With ωB97X-D3(BJ), we obtain for gaseous Hf(NiPr2)(OMe)3⁻ (doublet, anion of: (diisopropylamido)trimethoxohafnium) (remark: the ion is at best metastable) a maximum O-Hf-O angle of 159 °.
With r2SCAN on r2SCAN+rVV10 geometries, we obtain for the reaction Ge-Se + NH3 → Ge-NH2 + H-Se of one molecule with one Ge-Se bond in amorphous GeSe2 (at one 2.4 Å bond picked for a low transition state, with the attacked Ge bonded to 4 Se, and the leaving Se to 2 Ge at an angle of 79° to the bond) (remark: barely checked against measurements; a learned potential made the glass; probably about 0.2 eV too low, to judge by coupled cluster on molecules; a higher saddle may lie on the way) an E_TS (vs. free gas + empty glass) of 0.47 eV and an activation energy E_a from the lowest-energy pre-reaction state at the bond of 0.78 eV.